At the r2SCAN+D3(BJ) level, Hf2GeS4Se2 in Cm (remark: without LO-TO splitting) shows a highest Γ-point phonon frequency of 360 1/cm.